{"compound": "rock-salt HfC", "space_group": "Fm-3m", "system": "(001) surface, 9.2 Å film", "method": "WC", "work function [eV]": 3.84, "measured": "HfC (Fm-3m): work function = 3.47 eV (298 K)"}